Computed values

RPBE//rev-vdW-DF2 run on reaction AlH(N(CH3)2)2* → AlH(N(CH3)2)* + N(CH3)2* on Al-terminated Al3Ti(110) finished: barrier height from the adsorbed reactant to the transition state = 0.94 eV, transition-state energy relative to the gas-phase reactant = -0.56 eV
a mean-field microkinetic model on rev-vdW-DF2 (worse than guessing on published processes) run on rhodium deposition on rhodium (111) via thermal ALD half-cycles of Rh(acac)(1,5-cod) and H2O2, doses: 10 Pa for 2 s then 100 Pa for 10 s, with 5 s purges, acac: acetylacetonate, cod: 1,5-cyclooctadiene (remark: this model missed its lab check; the model has no sink for the precursor's carbon, so any that stays limits growth; self-limited growth) finished: net Rh growth per cycle at 300 °C = 1.7 atoms/nm², net Rh growth per cycle at 400 °C = 1.9 atoms/nm²
PBE0-D3(BJ)/SMD//B3LYP-D4 run on the aqueous cleavage of the Si-O bond of Si(CH3)2(OH)-OSiH3 (a cluster model of a low-k organosilicate) by water, 3 further explicit waters, in pure water, associative path (remark: this method missed its lab check) finished: complexation free energy at 25 °C (reactant complex minus separated reactants) = 13.4 kJ/mol, free energy ΔG of the reaction intermediate referenced to infinitely separated reactants (adduct, 25 °C) = 124.5 kJ/mol, product-complex free energy at 25 °C, referenced to the free reactants = 23.7 kJ/mol
optB88-vdW//rev-vdW-DF2 run on Zn(dmap) adsorbed on Cu(111), dmap: 1-dimethylamino-2-propoxide (remark: the same calculation in rev-vdW-DF2 missed its lab check) finished: formation energy with Zn(s), CH4(g), H2O(g), NH3(g) and H2(g) as reference species = 3.11 eV
ωB97M-V/C-PCM//B3LYP-D4 run on breaking of the Si–O bond in the SiO2 model compound Si(OSiH3)2(OH)-OSiH3 by ethanoic acid under aqueous conditions, 3 additional explicit H₂O, etchant at 1 mol L⁻¹, associative reaction path (remark: this method missed its lab check) finished: complexation free energy at 25 °C (reactant complex minus separated reactants) = 20.3 kJ/mol, ΔG(INT1, adduct) at 25 °C relative to separated reactants = 89.1 kJ/mol, G_rel of intermediate 2 (adduct, 25 °C, reference: reactants at infinite separation) = 75.8 kJ/mol, free energy of the third transition state (Si-O bond breaking) with respect to the isolated reactants at 25 °C = 78.1 kJ/mol, product-complex free energy at 25 °C, referenced to the free reactants = 59.7 kJ/mol
RPBE//r²SCAN+rVV10 run on hydroxylated anatase TiO2(001), with 4.7 terminal OH per nm², after replacing 3.1 OH per nm² by F, reaction OH(surface) + HF(g) → F(surface) + H2O(g), 1.28 nm² cell (remark: not checked against measurements; a rebuilt layer, which a real surface needn't reach) finished: average ΔE of reaction over the coverage range from zero to the present coverage = -0.51 eV, mean reaction energy between 1.6 nm⁻² and this coverage = -0.46 eV
HSE06-D3(BJ)//r²SCAN+rVV10 run on F-terminated α-cristobalite SiO2(101) (4.9 F nm⁻²), etch step (*O)SiF3 + COF2(g) → *OCOF + SiF4(g) (COF2 breaking the last Si-O back bond; once the site has reacted with 2 HF), 1.63 nm² supercell (remark: not checked against measurements; a better way to the gas may need less) finished: desorption energy of the gas-phase product = 0.26 eV
CCSD(T)//ωB97X-D3(BJ) run on gas-phase dissociation TiMeCl3 → TiMeCl2 + Cl (remark: not checked against measurements; some of this molecule's thresholds have a large triples correction) finished: ΔE_diss(0 K) = 4.33 eV
a mean-field microkinetic model on r²SCAN+rVV10//rev-vdW-DF2 (worse than guessing on published processes) run on Mo3Si-on-Mo3Si(110) thermal ALD (Si termination, Mo(N(CH3)2)4 first, SiH4 second), doses: 10 Pa for 2 s then 100 Pa for 10 s, with 5 s purges (remark: this model missed its lab check; growth from the precursor alone may be false; the model has no sink for the precursor's carbon, so any that stays limits growth; saturation is unsure, as dense layers rebuild the surface; self-limited growth, off the film's composition, with solid C favoured; the precursor alone deposits more if its residues can form a compound; growth that counts as self-limited may still rise with the dose) finished: net Mo growth per cycle at 300 °C = 2.0 atoms/nm², net Si growth per cycle at 300 °C = 4.0 atoms/nm², net Mo growth per cycle at 400 °C = 0.90 atoms/nm², net Si growth per cycle at 400 °C = 1.8 atoms/nm²
optB88-vdW//r²SCAN+rVV10 run on clean Mo(110), reaction nPrCOOH → C4H7O2* + H* (by C-H scission; nPrCOOH = butanoic acid), 1.12 nm² surface unit cell (remark: r2SCAN+rVV10 missed its lab check on barriers) finished: E_TS − E_IS, with the adsorbed state as initial state (IS) = 0.62 eV, E_TS relative to the separated reactants = -1.22 eV
HSE06 run on MgO, C substituting for O, charge +3, spin 1/2, about Cs symmetry, nucleus: O with 6 Mg at 1.99 to 2.15 Å, 3.94 Å from the atom with the most spin, mean of 2 alike (remark: this charge is never the stable one) finished: smallest-magnitude principal value of the ¹⁷O hyperfine tensor = -0.39 MHz, intermediate-magnitude principal value of the ¹⁷O hyperfine tensor = -0.49 MHz, largest-magnitude principal value of the ¹⁷O hyperfine tensor = -1.76 MHz, core correction A_1c to the ¹⁷O Fermi-contact hyperfine coupling = 0.24 MHz
r²SCAN+rVV10 run on a free-standing (011) film of 8 cation layers cut from polar orthorhombic (Pca21) ZrO2, polar axis c, with 3 NH3 taken up on each face per 38 Å² cell (remark: not checked against measurements; it may have no barrier to the lower form; some molecules are loosely bound and turn easily; sensitive to the arrangement of H; only metastable) finished: E_vac(P+ face) − E_vac(P− face) = -0.83 eV